DFT results

[phonons alone in r2SCAN, at 300 K] Cu3Ga in Pm-3m, no. 221, spin-orbit: if heavy: phonon-limited resistivity at 300 K = 4.43 μΩ cm, mean free path of electrons at 300 K in r2SCAN, with any correction for spin-orbit coupling = 17.0 nm
[r2SCAN+rVV10] chalcopyrite LiAlTe2: magnetic moment = 0.00 μB per atom
[r²SCAN] Mo3Re2Si3 in I4/m, no. 87: bulk modulus = 280 GPa
[r2SCAN+U, of the electrons alone, at long wavelengths] Na3Li2Cu3Ti4O12 in Cmcm, no. 63: birefringence = 0.302, refractive index = 2.223
[r²SCAN] Ag2Ti4O9 in P-3c1, (10-14) surface: surface energy = 0.91 J/m²
[r2SCAN+U] Na2CuTiO4 in C2/m, no. 12 (remark: without LO-TO splitting): highest zone-center phonon = 633 cm⁻¹
[Meep, on r2SCAN] Ca9Sn3N2 in P-3m1, no. 164: wire-grid extinction ratio at 365 nm = 23.9 dB, wire-grid transmittance at 365 nm = 66 %
[r²SCAN] Gd6Si3B in Amm2, no. 38: volume = 23.3 Å³ per atom
[r²SCAN] Be2GeSiN4 in P21, no. 4: shear modulus = 171 GPa, Young's modulus = 409 GPa
[r²SCAN] GaSiP2ON5 in P1, no. 1: formation energy = -0.96 eV per atom
[r2SCAN, with independent particles] Hf4Pd5Sn4 in P-43m, no. 215: film's extinction coefficient k at 365 nm = 2.58, film's refractive index n at 365 nm = 3.13
[HSE06] La3SbO3 in Pnma, no. 62: calculated band gap = 1.16 eV
[r2SCAN+rVV10] Zn3Ru8Te19 in Pmn21, no. 31 (remark: without LO-TO splitting): highest zone-center phonon = 270 cm⁻¹
[HSEsol, of the electrons alone, at long wavelengths] Li2Ti3Pd2AuIn3 in P3m1, no. 156: birefringence = 0.067, refractive index = 4.758
[r2SCAN+rVV10] LiBaN in P213, no. 198: volume = 16.8 Å³ per atom
[r2SCAN+rVV10] W5Mo in Cmmm, no. 65, (021) surface: surface energy = 4.08 J/m²
[r²SCAN] KLi7(O2)4 in P-3m1, no. 164: density = 2.48 g/cm³, cohesive energy = 3.62 eV/atom
[r²SCAN] PaFeBi in F-43m, no. 216: density = 12.10 g/cm³, energy above competing phases = 167 meV/atom, cohesive energy = 4.47 eV/atom
[r²SCAN] BeCr2S4 in Fd-3m, no. 227: density = 3.53 g/cm³, energy above competing phases = -9 meV/atom, cohesive energy = 4.33 eV/atom
[Boltzmann equation in PET-MAD, on a structure that the potential relaxed and DFT didn't] Cu3TaTe3Se in R3m, temperature: 300: share of the lattice thermal conductivity that is tunnelling between modes at 300 K by the Boltzmann equation in a learned potential = 1.12 %, share of the heat-carrying phonons' scattering that is by four-phonon collisions at 300 K by the Boltzmann equation in a learned potential = 10.7 %, free path beyond which half of the heat is carried at 300 K by the Boltzmann equation in a learned potential = 121.7 nm, lattice thermal conductivity along a at 300 K by the Boltzmann equation in a learned potential = 5.12 W/(m K), lattice thermal conductivity along b at 300 K by the Boltzmann equation in a learned potential = 5.12 W/(m K), lattice thermal conductivity along c at 300 K by the Boltzmann equation in a learned potential = 5.40 W/(m K)
[PBEsol] Fe3GaTe2 in P63/mmc: bulk modulus = 50 GPa
[r²SCAN] ZnAl2Si4P2S in R3m, no. 160: volume = 20.3 Å³ per atom
[r2SCAN+rVV10] CdGa3SnP5 in P1, (232) surface: surface energy = 0.95 J/m²
[r²SCAN] PtSi2 in P4/mmm: volume = 16.1 Å³ per atom
[Boltzmann equation in r2SCAN+rVV10] Mg3AsP in P3m1, no. 156, temperature: 300: mean lattice thermal conductivity at 300 K by the Boltzmann equation in r2SCAN = 2.05 W/(m K), lattice thermal conductivity in its worst direction at 300 K by the Boltzmann equation in r2SCAN = 2.02 W/(m K), ratio of the best direction's lattice thermal conductivity to the worst's at 300 K by the Boltzmann equation in r2SCAN = 1.04, mean width of the phonons, as a share of their frequency, at 300 K by the Boltzmann equation in r2SCAN = 4.33 %, share of the lattice thermal conductivity that is tunnelling between modes at 300 K by the Boltzmann equation in r2SCAN = 11.27 %
[r2SCAN+rVV10] GaPO3ClF in P3: density = 2.55 g/cm³, energy above competing phases = 24 meV/atom, cohesive energy = 4.70 eV/atom
[r²SCAN] KLi2Ba4Ru2H15 in P-3m1: bulk modulus = 37 GPa
[Boltzmann equation in PET-MAD, on a structure that the potential relaxed and DFT didn't] Li2CuSb in F-43m, temperature: 300: share of the lattice thermal conductivity that is tunnelling between modes at 300 K by the Boltzmann equation in a learned potential = 4.79 %, share of the heat-carrying phonons' scattering that is by four-phonon collisions at 300 K by the Boltzmann equation in a learned potential = 27.0 %, free path beyond which half of the heat is carried at 300 K by the Boltzmann equation in a learned potential = 14.9 nm, lattice thermal conductivity along a at 300 K by the Boltzmann equation in a learned potential = 4.55 W/(m K), lattice thermal conductivity along b at 300 K by the Boltzmann equation in a learned potential = 4.55 W/(m K), lattice thermal conductivity along c at 300 K by the Boltzmann equation in a learned potential = 4.55 W/(m K)
[r²SCAN] TiSnO4 in Pc, no. 7: volume = 11.2 Å³ per atom
[r²SCAN] wurtzite BAs: formation energy = -0.09 eV per atom
[r²SCAN] Li2GeP2 in I-42d, no. 122, (110) surface: surface energy = 0.56 J/m²
[r²SCAN] CaPt3O6 in Cmmm, temperature: 300: lattice thermal conductivity in its best direction at 300 K by the Boltzmann equation in r2SCAN = 50.28 W/(m K), mean lattice thermal conductivity with one isotope of each element at 300 K by the Boltzmann equation in r2SCAN = 43.22 W/(m K), share of the heat-carrying phonons' scattering that is by four-phonon collisions at 300 K by the Boltzmann equation in r2SCAN = 5.0 %, free path beyond which half of the heat is carried at 300 K by the Boltzmann equation in r2SCAN = 165.7 nm, lattice thermal conductivity along a at 300 K by the Boltzmann equation in r2SCAN = 42.21 W/(m K), lattice thermal conductivity along b at 300 K by the Boltzmann equation in r2SCAN = 35.40 W/(m K)